Computed values

- rhombohedral PbSb2Te4 (No. 166): r2SCAN+rVV10, at 0 K, by one route spontaneous polarisation 0.0 μC/cm²
- hexagonal NbSe (No. 187): PBEsol density 8.24 g/cm³, states at Fermi level 0.69 per eV per atom
- tetragonal Hg3CdSe (No. 129): r2SCAN+rVV10 density 9.44 g/cm³, energy above competing phases 141 meV/atom, cohesive energy 1.40 eV/atom, states at Fermi level 0.18 per eV per atom
- tetragonal TiMnAl2 (No. 123): r²SCAN volume 15 Å³/atom
- CsNa2BAs2 (I4/mmm): rev-vdW-DF2 magnetic moment 0.0 μB/atom
- orthorhombic LiInTiS4 (No. 74): r²SCAN volume 21 Å³/atom
- hexagonal K2Li12S7 (No. 174): r²SCAN formation energy -1.5 eV/atom
- Mg3As2 (Pbcn): r²SCAN formation energy -0.7 eV/atom [measured: Mg3As2 (phase not stated): formation enthalpy -88.8 kcal/mol, or -0.77 eV/atom (298 K)]
- rhombohedral PbSiF6 (No. 166): r²SCAN formation energy -3.2 eV/atom
- AcBO3 (R3m): r²SCAN electronic permittivity 3.53
- orthorhombic PbHg2Se2Br2 (No. 24), temperature: 300: Boltzmann equation in PET-MAD, on a structure that the potential relaxed and DFT didn't share of the lattice thermal conductivity that is tunnelling between modes at 300 K by the Boltzmann equation in a learned potential 29 %, share of the heat-carrying phonons' scattering that is by four-phonon collisions at 300 K by the Boltzmann equation in a learned potential 15 %, free path beyond which half of the heat is carried at 300 K by the Boltzmann equation in a learned potential 10.4 nm
- In2Se3 (C2/m): HSE06 calculated least direct gap 1.48 eV [measured: In2Se3 (phase not stated): smallest direct gap 1.42 eV (direct)]